* low-density amorphous InGaZnO₄ (5.53 g/cm³), O atom (bonded to 3 In and 1 Ga; 3.59 Å from the defect) at an O vacancy holding two H (charge +2; as one H on metal and a hydroxyl; the missing O was bonded to 3 In and 1 Ga; nearest metals Ga at 1.9 Å, In at 2.3 Å, In at 2.4 Å, In at 2.6 Å and In at 3.5 Å): LAK on r²SCAN geometries (remark: such values missed their lab check; a learned potential made the glass; includes a lasting rearrangement of the glass) oxygen-17 quadrupolar coupling C_Q -2.19 MHz
* amorphous indium gallium zinc oxide with an atomic ratio of In:Ga:Zn = 1:3:2, O atom (of a hydroxyl; neighbours Ga at 2.05 Å (which has 5 O), In at 2.28 Å (5 O), In at 2.34 Å (6 O); H at 0.991 Å; 0.99 Å from the defect) at interstitial H (charge +1; as a hydroxyl; nearest metals Ga at 2.4 Å, Zn at 2.6 Å, In at 2.6 Å, Ga at 2.7 Å and Zn at 2.9 Å): LAK on r²SCAN geometries (remark: such values missed their lab check; a learned potential made the glass) oxygen-17 quadrupolar coupling C_Q 5.01 MHz, quadrupolar asymmetry 0.84
* amorphous In₂O₃ (a-In₂O₃), O atom (bonded to 4 In at 2.07 to 2.26 Å), defect-free, melt-quenched sample 4: r²SCAN with semicore states (remark: such values missed their lab check; a learned potential made the glass) oxygen-17 quadrupolar coupling C_Q -1.84 MHz
* amorphous indium gallium zinc oxide with an atomic ratio of In:Ga:Zn = 1:1:2, O atom (bonded to 1 In and 3 Zn; 3.12 Å from the defect) at an O vacancy (charge +2; the missing O was bonded to 1 In and 3 Zn; nearest metals In at 2.1 Å, Zn at 2.3 Å, Zn at 2.5 Å, Zn at 2.8 Å and Ga at 3.4 Å): HSE06 on r²SCAN geometries (remark: such values missed their lab check; a learned potential made the glass) oxygen-17 quadrupolar coupling C_Q 1.65 MHz
* amorphous indium gallium zinc oxide with an atomic ratio of In:Ga:Zn = 4:2:3, O atom (bonded to 3 In and 1 Zn at 2.00 to 2.26 Å), defect-free, melt-quenched sample 4: LAK on r²SCAN geometries (remark: such values missed their lab check; a learned potential made the glass) oxygen-17 quadrupolar coupling C_Q -3.18 MHz
* amorphous In-Ga-Zn oxide (In:Ga:Zn = 3:2:1), O atom (of a hydroxyl; neighbours In at 2.10 Å (which has 5 O), Zn at 2.17 Å (5 O), In at 2.41 Å (4 O); H at 0.979 Å; 0.98 Å from the defect) at interstitial H (charge -1; as a hydroxyl; nearest metals Zn at 2.3 Å, In at 2.5 Å, Ga at 2.6 Å, In at 2.8 Å and In at 3.4 Å): DFT (r2SCAN) (remark: such values missed their lab check; a learned potential made the glass; it may ionize in a larger cell; metals trap two of the electrons, and in HSE06 such forms are almost never as stable as charge +1) oxygen-17 quadrupolar coupling C_Q -5.10 MHz, quadrupolar asymmetry 0.45
* amorphous indium gallium zinc oxide with an atomic ratio of In:Ga:Zn = 4:1:1, O atom (bonded to 1 In, 1 Ga and 2 Zn; 2.77 Å from the defect) at an O vacancy holding one H (charge -1; as H on metal; the missing O was bonded to 3 In and 1 Zn; nearest metals Ga at 1.7 Å, In at 1.7 Å, In at 2.5 Å, In at 2.9 Å and Zn at 3.2 Å): LAK on r²SCAN geometries (remark: such values missed their lab check; a learned potential made the glass; metals trap two of the electrons, and in HSE06 such forms are almost never as stable as charge +1) oxygen-17 quadrupolar coupling C_Q -2.19 MHz
* amorphous indium gallium zinc oxide with an atomic ratio of In:Ga:Zn = 5:1:3, O atom (bonded to 3 In and 1 Zn; 3.86 Å from the defect) at interstitial H (charge -1; as H on metal; nearest metals In at 1.9 Å, In at 2.1 Å, Ga at 2.2 Å, Zn at 3.0 Å and Zn at 3.1 Å): DFT (r2SCAN) (remark: such values missed their lab check; a learned potential made the glass; usually not the lowest form at this charge) oxygen-17 quadrupolar coupling C_Q -2.69 MHz, quadrupolar asymmetry 0.41